With r2SCAN, we obtain for Al$_3$Sc (space group Pm$\bar{3}$m) (L12 structure, in shear on (001) along [100], other stresses relaxed) a strain along the plane normal under 21% shear of 4.6 %.

With LAK on r2SCAN geometries, we obtain for an O atom (bonded to 3 In and 1 Zn; to 3 In without the defect; 3.94 Å from the defect) at interstitial H (charge -1; as H on metal; nearest metals In at 1.9 Å, In at 1.9 Å, In at 2.5 Å, In at 3.1 Å and In at 3.4 Å) in amorphous oxide of In and Zn in the atomic ratio 2:1 (remark: such values missed their lab check; a learned potential made the glass; the structure isn't a minimum in HSE06; usually not the lowest form at this charge; includes a lasting rearrangement of the glass) a NQCC C_Q for ¹⁷O of 3.99 MHz.

Calculations on a Ge atom (bonded to 4 Si at 2.41 to 2.70 Å; 2.1 Å from the defect's centre; 7.4 Å into the Si0.75Ge0.25 from the interface) at a Ge vacancy (charge -2; 6.3 Å into the Si0.75Ge0.25 from the interface) in a stack of SiO2 on Si0.75Ge0.25(001) strained to Si with PBEsol ΔSCF on HSE06 geometries (remark: atoms' shifts narrowly missed their lab check; one small model of the interface; the alloy is an ordered stand-in) yield a Ge 2p core-level shift relative to the mean binding energy inside defect-free Si$_{0.75}$Ge$_{0.25}$ of -0.95 eV, an initial-state term of the Ge 2p XPS chemical shift, measured from the mean peak position within the Si$_{0.75}$Ge$_{0.25}$ layer of the defect-free model of -0.87 eV and a final-state contribution to the Ge 2p binding-energy shift relative to the mean line inside defect-free Si$_{0.75}$Ge$_{0.25}$ of -0.08 eV.

Calculations on the reactant complex of the gas-phase insertion TaH3Cp2 + GeH2 → TaH2(GeH3)Cp2 (singlet) with PBE0-D3(BJ)//ωB97X-D3(BJ) (remark: not checked against measurements) yield an enthalpy change from the free reactants at 298 K of -105.4 kJ mol⁻¹.

Calculations on the band of the C-C stretch of CH bonded to two C and Ru (mixed with the bend of CH bonded to two C and Ru; the 2nd highest in wavenumber of 4 such; one mode per cell) at the reacting site after the step C5H5* → C5H4* + H* (earlier: Cp is adsorbed alone) on pristine Ru(0001) slab (1.0 nm² cell) with r2SCAN+rVV10 (remark: the product may have lower forms) yield an average length of the bonds undergoing the stretching vibration of 1.477 Å, a bond-parallel Cartesian force constant k$_∥$ between the two bonded atoms of 17.8 eV/Å² and a contrib. of named motion to band of 44 %.

Calculations on Er on Zn's site in MgZn3Se4 (space group P-43m) (an ordered alloy) with HSE06 (remark: this method missed its lab check) yield a q$_{max}$ (stable charge states) of 1 e and a lowest stable charge state of 0.00 e.

With r2SCAN ΔSCF on r2SCAN+rVV10 geometries, we obtain for a C atom (in C2HF3O2; bonded to 3 F and C) of reacted CF3COOH (turned into C3H4F3O2 (with CH3 from the slab, on Si)) on amorphous SiO2 with 2.1 OSiMe3 and 2.1 OH per nm² (coverage 0.69 per nm²) (remark: not checked against measurements; one small patch, and a learned potential made the glass; the surface is metastable, as it has a lower form; other products may be lower) a C 1s core-level shift (CLS) from the line of C with bonds to 3 F and to C in gas-phase CF$_3$COOH of -2.11 eV, an initial-state C 1s CLS vs. C with 3 F and one C as nearest neighbors in CF$_3$COOH vapor of -1.21 eV and a core-hole screening contribution to the C 1s binding energy shift with respect to C bound to 3 F and another C in gaseous CF$_3$COOH of -0.90 eV.

Calculations on the reaction SiH$_3$CH$_3$* → CH$_3$* + SiH$_3$* on Si-terminated tetragonal MoSi$_2$(112) precovered with 8.1 Cl per nm² (1.24 nm² cell) with optB88-vdW//rev-vdW-DF2 (remark: the same calculation in rev-vdW-DF2 missed its lab check on clean surfaces' barriers; the layer has a lower arrangement that the search missed; the surface itself rearranges; the layer rearranges into a higher form than its reference, and a lower one may exist; may include a further rebuilding of the surface) yield an apparent activation energy relative to the gas-phase reactant of 2.28 eV and a change in transition-state energy from the clean surface, with both energies relative to the gas of 1.31 eV.

With PW6B95-D3(BJ)//ωB97X-D3(BJ), we obtain for the product-side complex of the gas-phase protolysis Sn(N(CH$_3$)$_2$)4 + HI = Sn(N(CH$_3$)$_2$)3I + HN(CH$_3$)$_2$ (singlet) (remark: not checked against measurements) an enthalpy change from the free reactants at 298 K of -150.9 kJ mol⁻¹.

With LAK on r2SCAN geometries, we obtain for an In atom (bonded to 6 O at 2.16 to 2.27 Å) in amorphous oxide of In and Ga in the atomic ratio 3:1 (defect-free, quenched sample 8) (remark: such values missed their lab check, which had only other elements; a learned potential made the glass) a ¹¹⁵In NMR quadrupolar coupling parameter C_Q of 104 MHz.

With ωB97M-V//r2SCAN+rVV10, we obtain for aniline adsorbed on AlN(10-10), with one F on each top Al and one H on each top N (coverage 1.08 per nm², intact) (remark: not checked against measurements) an E$_{ad}$ (negative values indicate attraction to the surface) of -0.91 eV.

With DD-r2SCAN, we obtain for the complex formed by fluorine substituting for oxygen and scandium substituting for hafnium in m-HfO$_2$ (in its lowest form at each charge) (remark: not checked against measurements) a transition level ε(+/0) measured from the VBM of 0.72 eV, a pressure dependence of the (+1/0) level above E$_V$, d(E$_T$ − E$_V$)/dP of 2 meV/GPa and a linear pressure coefficient of E$_{CBM}$ − ε(+1/0) of 6 meV/GPa.

With r2SCAN, we obtain for antimony substituting for zirconium in monoclinic ZrO$_2$ (space group P2$_1$/c) (net spin 1 μB at charge 0 and 0 μB at charge -1) (remark: one charge is never the lowest (negative U); the host also self-traps holes; such barriers missed their lab check, and real ones can be far lower) a classical hole capture barrier at charge -1 from the configuration coordinate diagram of 0.44 eV and a hole capture barrier from Marcus theory (initial charge state -1) of 0.33 eV.

Calculations on the reaction Ti(CH3)2Cp2* + H* → Ti(CH3)2(Cp)* + CpH* on Si/Ti-terminated C54-TiSi2(131) (axes a < b < c) with harmonic transition-state theory on rev-vdW-DF2 (remark: this method missed its lab check on barriers; the path may rise further; only an estimate, as no saddle converged) yield a log10 of the site-normalized forward rate constant in s⁻¹ at unit coverages, 200 °C of 6.7, a log10 of the site-normalized forward rate constant in s⁻¹ at unit coverages, 300 °C of 7.7, a log10 of the site-normalized forward rate constant in s⁻¹ at unit coverages, 400 °C of 8.4 and a lg(k$_{rev}$/s⁻¹) at 300 °C, site-normalised, unit coverages of -3.3.

With DD-PBE0 on HSE06 geometries, we obtain for the complex formed by strontium substituting for hafnium and a vacant oxygen site in ordered Hf$_{0.5}$Zr$_{0.5}$O$_2$ (space group Pc) (polar orthorhombic phase, Hf and Zr in alternate (001) planes, charge +1, spin 1/2, on the O site with 2 Hf and 1 Zr at a mean 2.11 Å, about C1 symmetry, nucleus: O with 1 Hf at 2.11 Å, 2 Zr at 2.17 to 2.18 Å and 1 Sr at 2.72 Å, 2.67 Å from the atom with the most spin) (remark: this charge is never the stable one) a ¹⁷O isotropic hyperfine coupling constant of -5.09 MHz, a ¹⁷O dipolar hyperfine coupling T (A∥ = a$_{iso}$ + 2T) of -3.38 MHz and an integrated spin magnetization in the atom's Voronoi volume of 0.018 electrons.

With RPBE on r2SCAN geometries, we obtain for vacancy-mediated migration of tantalum in Mo$_3$Si (space group Pm$\bar{3}$n) (on Mo's site, paired with a vacancy of Mo) (remark: not checked against measurements) a solute–vacancy binding energy (positive = attractive) of 0.15 eV.

Calculations on an N vacancy with added F near the interface of Al2SiO5 on GaN(0001) (1.5 Å into the GaN from interface 1, the Ga face, (0001), of GaN against Al2SiO5) with r2SCAN (remark: one site in one model; a metastable level in HSE06; the same calculation in HSE06 missed its lab check) yield a thermodynamic charge-state transition energy (+2/+1) from the valence band top of GaN of 2.05 eV.

Calculations on the reaction Ti(CH3)Cl3* → Ti(CH2)Cl3* + H* on Al-terminated γ-TiAl(110) precovered with 6.6 C2H5 per nm² (1.37 nm² cell) with r2SCAN+rVV10//rev-vdW-DF2 (remark: the same calculation in rev-vdW-DF2 missed its lab check on clean surfaces' barriers; the surface itself rearranges; the layer rearranges into a higher form than its reference, and a lower one may exist; may include a further rebuilding of the surface; the slab's lower magnetic state isn't used) yield an apparent activation energy relative to the gas-phase reactant of 2.37 eV.

Calculations on the recoil ejection of O from the surface of rearranged form of fluorinated wurtzite ZnO(10-10), with F (kick along the outward normal to the O atom, which has 4 O-Zn bonds to the surface and lies 1.75 Å below the highest atom, 1.34 nm² cell at 0 K, one trajectory after a recoil of 7.915 eV) with r2SCAN molecular dynamics yield a normal component of the O kinetic energy after 5.63 fs of 6.91 eV, a normal component of the O kinetic energy after 11.93 fs of 4.95 eV, a normal component of the O kinetic energy after 18.26 fs of 3.12 eV, a normal component of the O kinetic energy after 27.92 fs of 2.02 eV, a normal component of the O kinetic energy after 40.06 fs of 1.17 eV and a normal component of the O kinetic energy after 55.95 fs of 0.67 eV.

Calculations on SrTiO$_3$ (space group Pm$\bar{3}$m) (cubic perovskite structure) with r2SCAN (remark: on a k-mesh that may miss the band edges) yield a computed E$_g$ of 2.25 eV. In experiments on it, the band gap is 3.1 eV (cubic perovskite).

Calculations on the (10-10) surface of MoC (space group P-6m2) (WC-type structure, 17.7 Å slab, with a stepped cut in a cell of 5.64 × 5.82 Å, on one of the slab's two faces, for the C atom 0.03 Å below the outermost atom) with r2SCAN yield a net Bader charge of -1.23 e and a shortest carbon-molybdenum distance of 2.122 Å.

With HSE06, we obtain for the complex formed by silicon substituting for boron and a vacant boron site in h-BN (at the measured lattice, charge -1, spin 1/2, about C1 symmetry, nucleus: N with 3 B at 1.43 to 1.47 Å, 2.43 Å from the atom with the most spin) a local p-channel spin population (PAW-sphere projection) of 0.021 electrons.

Calculations on selenium substituting for oxygen in c-In$_2$O$_3$ (net spin 0 μB at charge +6 and 1 μB at charge +5) with DD-r2SCAN (remark: it has rearranged away from the named sites; one charge is never the lowest (negative U); an unsure charge correction; one vibration describes it poorly; from an extrapolated curve; such barriers missed their lab check, and real ones can be far lower) yield a classical electron trapping barrier from configuration-coordinate potential energy curves, defect charge +6 before capture of 0.01 eV and a nonradiative electron capture barrier in the Marcus approximation, charge state +6 before capture of 0.01 eV.

Calculations on Mg on Cu's site in Cu2O (space group Pn-3m) (net spin 1 μB at charge 0 and 0 μB at charge -1, in a metastable form at charge 0) with r2SCAN (remark: one charge would lose its carrier to a band) yield a configuration coordinate displacement ΔQ for the 0/-1 transition of 2.51 amu^½ Å and a largest atomic displacement between the 0 and -1 charge states of 0.16 Å.

Calculations on gaseous Mo(NtBu) (name: (tert-butylimido)molybdenum) with G0W0@ωB97X-D3(BJ)//ωB97X-D3(BJ) (remark: not checked against measurements; a ground state's spin is unsure) yield a binding energy of occupied level 7 counted down from the HOMO, degenerate levels counted once of 13.3 eV, a binding energy of occupied level 8 counted down from the HOMO, degenerate levels counted once of 14.1 eV, a binding energy of occupied level 9 counted down from the HOMO, degenerate levels counted once of 15.4 eV, a binding energy of occupied level 10 counted down from the HOMO, degenerate levels counted once of 15.7 eV, a binding energy of occupied level 11 counted down from the HOMO, degenerate levels counted once of 17.9 eV and a binding energy of occupied level 12 counted down from the HOMO, degenerate levels counted once of 22.5 eV.

Calculations on an In vacancy near the pseudomorphic In$_{0.5}$Ga$_{0.5}$As/InP(001) interface (3.7 Å into the InP from interface 1, at a site bonded to 4 P, Fermi level at the VBM of In0.5Ga0.5As, against tetragonal In) with HISS (remark: one site in one model; a hybrid's energy for a metal is a doubtful reference; not checked against measurements) yield a ΔH$_f$ (q = -2) of 5.74 eV and a ΔH$_f$ (q = -3) of 6.49 eV.

With PBEsol ΔSCF on r2SCAN+rVV10 geometries, we obtain for an Al atom (in C2H6Al; bonded to 2 C, and to Ge of the surface) of the adsorbed product of the step Ge-H* + AlMe3 → Ge-AlMe2* + CH4 on Ge(100)-(2×1), with one H on each dimer atom (coverage 0.78 per nm²) (remark: its lab check passed, but had no case like this; its calibration, in a metal, may not carry over; the product may have lower forms) a BE(Al 2p3/2) relative to E$_{vac}$ of the surface prior to adsorption (single-line experimental calibration) of 77.94 eV.

Calculations on an Al vacancy near the interface of pseudomorphic Al0.5Ga0.5N on GaN(0001) (3.5 Å into the Al0.5Ga0.5N from interface 2, the N face, (000-1), of GaN against Al0.5Ga0.5N, at a site bonded to 4 N) with HISS (remark: one site in one model; a broken-symmetry spin state; the same calculation in HSE06 missed its lab check) yield a spacing of the (q/q−1) and (q+1/q) charge transition levels, U_eff = ε(q/q−1) − ε(q+1/q), at q = 0 of 0.24 eV.

Calculations on isolated Cd atom on substrate-free 1H-WSe$_2$ single layer with a same-side Se vacancy pair on nearest-neighbour sites of the upper face (where it lands from above) with r2SCAN+rVV10 (remark: this method missed its lab check) yield a z coordinate relative to the sheet's mid-plane of 2.00 Å.

Calculations on a Zn atom (neighbours O at 1.87, 1.92, 1.99 and 2.43 Å; nearest metal Zn at 2.60 Å; 2.4 Å from the defect) at interstitial H (charge +1; as a hydroxyl; nearest metals Zn at 2.4 Å, Zn at 2.4 Å, Zn at 2.5 Å, In at 2.7 Å and Zn at 2.7 Å) in amorphous In-Zn oxide (In:Zn = 1:5) with LAK ΔSCF on r2SCAN geometries (remark: not checked against measurements; a learned potential made the glass; without the cell's charged background, about 0.2 eV higher per unit of positive charge) yield a ΔE$_B$(Zn 2p) with respect to the pristine-film Zn average of 0.37 eV.

With ωB97X-D3(BJ), we obtain for the gas-phase abstraction reaction between Rh(Me-amd)(CO)$_2$ and NH$_2$ producing Rh(CH$_3$NC(CH$_3$)NCH$_2$)(CO)$_2$ plus NH$_3$ (Me-amd: N,N'-dimethylacetamidinate) a Hirshfeld charge of Rh in the first product of 0.19 e, a d(N–H) of the new bond in the second product of 1.01 Å, a MBO of the newly formed N–H bond in product 2 of 1.00 and a charge on the nitrogen centre in the second product by Hirshfeld partitioning of -0.33 e.

Calculations on the reaction B(C2H5)3(g) + NH2* → NH(B(C2H5)2)* + C2H6(g) (exchange with a surface group; the two bonds swap partners) at a surface In atom on H-passivated InN(0001), except at the reaction site (H on three top atoms in four, a neighbouring In bears H, 1.30 nm² cell) with rev-vdW-DF2//r2SCAN+rVV10 (remark: not checked against measurements; the surface rearranged as it relaxed) yield an activation barrier relative to an intermediate of 1.31 eV, a TS energy vs. separated reactants of -0.28 eV and an E$_a$,rev (from adsorbed products) of 0.89 eV.